Simulation summary

Within r2SCAN+rVV10, a polar o-phase (Pca21) HfO2 (111) film with 5 layers of metal ions and vacuum on both sides ([001] polar axis, 1×2 in-plane supercell, 1 extra O²⁻ on the positive surface and 1 missing from the negative surface per 90 Å²) (remark: not checked against measurements) is found to have a mean d(M–O_2c) at the P⁺ surface of 2.04 Å, a mean Bader partial charge on oxygen atoms bridging 2 cations at the face toward which the polarization points of -1.29 e, a mean d(M–O_3c) at the P⁺ surface of 2.15 Å, a mean Bader partial charge on oxygen atoms bridging 3 cations at the face toward which the polarization points of -1.33 e, a mean d(M–O_4c) at the P⁺ surface of 2.19 Å and a mean Bader partial charge on oxygen atoms bridging 4 cations at the face toward which the polarization points of -1.34 e. Within r2SCAN+rVV10, a freestanding Hf0.5Zr0.5O2 membrane with (100) faces and 4 cation layers, derived from the monoclinic P21/c polymorph (Hf planes alternating with Zr planes, no capping or adsorbates) (remark: not checked against measurements) is found to have an avg. bond length of surface O (CN = 2) of 1.97 Å, a mean Bader charge qB of μ_2-O at the surface of -1.21 e, an avg. bond length of surface O (CN = 4) of 2.23 Å and a mean Bader charge qB of μ_4-O at the surface of -1.38 e. Within r2SCAN+rVV10, a Pbcn ZrO2 (011) slab in vacuum (12 cation layers) (Miller indices referred to a 5.0 × 5.6 × 5.2 Å cell, clean surface) (remark: not checked against measurements; the Pbcn crystal isn't quite a minimum; the film left that phase as it relaxed, and what it became depends on the search) is found to have an avg. bond length of surface O (CN = 2) of 2.01 Å, a mean Bader charge qB of μ_2-O at the surface of -1.27 e, an avg. bond length of surface O (CN = 3) of 2.13 Å and a mean Bader charge qB of μ_3-O at the surface of -1.32 e.